Computed values

formula & symmetry & case & method & result & expt. \\
\hline
hexagonal Li$_{3}$Ca$_{2}$ZnN$_{3}$ & P$\bar{6}$m2, No. 187 & - & r²SCAN & ρ 2.64 g/cm^3; cohesion energy 3.29 eV per atom & - \\
monoclinic NbI$_{2}$Br$_{2}$ & Cm, No. 8 & - & r2SCAN+rVV10 & ρ 5.14 g/cm^3; cohesion energy 3.33 eV per atom & - \\
monoclinic CeCdF$_{6}$ & P2$_{1}$/m, No. 11 & spin-restricted & r²SCAN & ρ 5.97 g/cm^3; cohesion energy 4.72 eV per atom & - \\
rhombohedral ordered Sr$_{3}$Sb$_{1.5}$P$_{0.5}$ & R$\bar{3}$c, No. 167 & - & r2SCAN+rVV10 & ρ 4.27 g/cm^3; cohesion energy 3.57 eV per atom & - \\
tetragonal YOsC & P4$_{2}$/mmc, No. 131 & - & PBE & ρ 9.72 g/cm^3; cohesion energy 7.01 eV per atom; DOS(E$_{F}$) 0.52 per eV per atom & - \\
orthorhombic CaZnH$_{4}$ & Cmcm, No. 63 & - & r²SCAN & ρ 2.50 g/cm^3; E$_{hull}$ (compound itself excluded from the hull) 15 meV/atom; cohesion energy 2.50 eV per atom & - \\
BeP2O6 & P61 & - & r2SCAN+rVV10 & ρ 1.88 g/cm^3; cohesion energy 5.61 eV per atom & - \\
triclinic SbAsF$_{8}$ & P1, No. 1 & - & r2SCAN+D4 & ρ 3.96 g/cm^3; E$_{hull}$ (compound itself excluded from the hull) 11 meV/atom & - \\
monoclinic elemental selenium & C2/c, No. 15 & - & PBE & ρ 4.68 g/cm^3; E$_{hull}$ (compound itself excluded from the hull) 127 meV/atom; cohesion energy 2.50 eV per atom; DOS(E$_{F}$) 0.01 per eV per atom & Se (P3121): cohesive energy 2.35 eV per atom; Se (metallic, P3121): density 4.79 g/cm³ (298 K) \\
trigonal MnIr$_{3}$Al$_{2}$ & P$\bar{3}$m1, No. 164 & - & r²SCAN & ρ 13.94 g/cm^3; cohesion energy 6.16 eV per atom; DOS(E$_{F}$) 0.171 per eV per atom & - \\
LiCuIn2Se4 & I-4 & - & r²SCAN & ρ 5.05 g/cm^3; E$_{hull}$ (compound itself excluded from the hull) 4 meV/atom; cohesion energy 3.35 eV per atom & - \\
rhombohedral Mg$_{3}$PN & R$\bar{3}$c, No. 167 & - & r2SCAN+rVV10 & ρ 2.75 g/cm^3; E$_{hull}$ (compound itself excluded from the hull) -30 meV/atom; cohesion energy 3.68 eV per atom & - \\
tetragonal yttrium oxide chloride & - & - & r2SCAN+rVV10 & ρ 4.66 g/cm^3; E$_{hull}$ (compound itself excluded from the hull) -109 meV/atom; cohesion energy 6.32 eV per atom & - \\
tetragonal RbEuCu$_{2}$Se$_{4}$ & P4mm, No. 99 & - & r²SCAN & ρ 6.10 g/cm^3; E$_{hull}$ (compound itself excluded from the hull) 71 meV/atom; cohesion energy 3.55 eV per atom; DOS(E$_{F}$) 0.56 per eV per atom & - \\
tetragonal HoOI & P4/nmm, No. 129 & - & r2SCAN+rVV10 & ρ 7.38 g/cm^3; E$_{hull}$ (compound itself excluded from the hull) -149 meV/atom & - \\
HoNa₂Si₂ & I4/mmm & - & r²SCAN & ρ 4.02 g/cm^3; E$_{hull}$ (compound itself excluded from the hull) 183 meV/atom; DOS(E$_{F}$) 0.43 per eV per atom & - \\
Ba2YbTaO6 & Fm-3m & - & PBE & ρ 7.92 g/cm^3; E$_{hull}$ (compound itself excluded from the hull) -42 meV/atom; cohesion energy 6.25 eV per atom; DOS(E$_{F}$) 1.06 per eV per atom & - \\
tetragonal ZrTa$_{3}$N$_{2}$ & P4mm, No. 99 & spin-restricted & r²SCAN & ρ 13.32 g/cm^3; cohesion energy 7.52 eV per atom; DOS(E$_{F}$) 0.561 per eV per atom & - \\
orthorhombic Ca$_{4}$Mn$_{3}$O$_{8}$ & F222, No. 22 & - & r2SCAN+U & ρ 4.00 g/cm^3; E$_{hull}$ (compound itself excluded from the hull) 113 meV/atom & - \\
hexagonal W$_{4}$O$_{11}$Cl$_{2}$ & P6mm, No. 183 & - & r²SCAN & ρ 5.25 g/cm^3; E$_{hull}$ (compound itself excluded from the hull) 50 meV/atom; cohesion energy 5.97 eV per atom & - \\
rhombohedral Mg$_{3}$Ni$_{4}$O$_{8}$ & R$\bar{3}$m, No. 166 & - & r2SCAN+U & ρ 5.03 g/cm^3; E$_{hull}$ (compound itself excluded from the hull) -3 meV/atom & - \\
trigonal KInBr$_{3}$ & P$\bar{3}$, No. 147 & - & r²SCAN & ρ 3.76 g/cm^3; E$_{hull}$ (compound itself excluded from the hull) -32 meV/atom; cohesion energy 2.85 eV per atom & - \\
tetragonal RbAuO & I4/mmm, No. 139 & - & PBE & ρ 6.51 g/cm^3; cohesion energy 3.16 eV per atom & - \\
2H-niobium(IV) sulfide & P6$_{3}$/mmc, No. 194 & - & r2SCAN+rVV10 & ρ 4.45 g/cm^3; E$_{hull}$ (compound itself excluded from the hull) -12 meV/atom & density 4.41 g/cm³ (hexagonal) \\
monoclinic K$_{3}$CuF$_{5}$ & C2/c, No. 15 & - & r²SCAN & ρ 3.14 g/cm^3; E$_{hull}$ (compound itself excluded from the hull) 74 meV/atom; cohesion energy 3.77 eV per atom & - \\
Mg2Ru5Sn2Sb & Cm & - & r²SCAN & ρ 9.65 g/cm^3; cohesion energy 4.57 eV per atom; DOS(E$_{F}$) 0.529 per eV per atom & - \\
hexagonal TaBe$_{2}$ & P6$_{3}$/mmc, No. 194 & - & r²SCAN & ρ 9.61 g/cm^3; E$_{hull}$ (compound itself excluded from the hull) 28 meV/atom; cohesion energy 5.41 eV per atom; DOS(E$_{F}$) 0.51 per eV per atom & TaBe2 (Fd-3m): density 9.79 g/cm³ (powder, pycnometry) \\
LiBH4 & Cc & - & r²SCAN & ρ 0.73 g/cm^3; cohesion energy 3.21 eV per atom & LiBH4 (Pnma): density 0.666 g/cm³ \\
cubic Mn$_{3}$ReN$_{4}$ & P$\bar{4}$3m, No. 215 & - & r²SCAN & ρ 7.02 g/cm^3; cohesion energy 4.97 eV per atom; DOS(E$_{F}$) 0.277 per eV per atom & - \\
CsScS2 & R-3m & - & PBE & ρ 3.84 g/cm^3; E$_{hull}$ (compound itself excluded from the hull) -103 meV/atom; cohesion energy 4.44 eV per atom & - \\
hexagonal AgVCl$_{3}$ & P6$_{3}$/mmc, No. 194 & - & r2SCAN+U+rVV10 & ρ 4.01 g/cm^3; E$_{hull}$ (compound itself excluded from the hull) 234 meV/atom & - \\
rhombohedral cadmium carbodiimide & R$\bar{3}$m, No. 166 & - & r2SCAN+rVV10 & ρ 4.86 g/cm^3; E$_{hull}$ (compound itself excluded from the hull) -27 meV/atom; cohesion energy 4.71 eV per atom & - \\